Computed values

Crystal, Symmetry, Functional, Result
paramontroseite VO2, Pnma, r²SCAN+U, μ_0M_s 0.36 T
ordered Hf0.5Zr1.5Cu, P4/mmm, DFT-r2SCAN, μ_0M_s 0.094 T; spin polarization at the Fermi level -8 %
Co-Pt compound CoPt5, C2/m, DFT-r2SCAN, μ_0M_s 0.53 T; spin polarization at the Fermi level -23 %
Ti-Cr-Ru compound Ti2CrRu, P4/mmm, DFT-r2SCAN, μ_0M_s 0.34 T; spin polarization at the Fermi level -79 %